Calculated properties

Compound	Symmetry	Case	Functional	⁹¹Zr quadrupole coupling constant CQ [MHz]	Spin-up minus spin-down electron count in the atom's Voronoi cell [electrons]
monoclinic ZrO2	P21/c	N on O's site next to Y on Zr's site, charge +1, spin 1/2, on the O site with 3 Zr at a mean 2.09 Å, about C1 symmetry, nucleus: Zr with 7 O at 2.07 to 2.32 Å, 3.19 Å from the atom with the most spin	DD-PBE0 on HSE06 geometries	-47.3	0.007